MS-PBEl gives RhCoRu2Ni2 [Cm] (at a pressure of 16 GPa) a density of states within about 0.4 eV of the Fermi level of 1.148 states/eV per atom, a spin polarisation near the Fermi level of -3.10 % and a largest spin moment on one atom of 1.610 μB.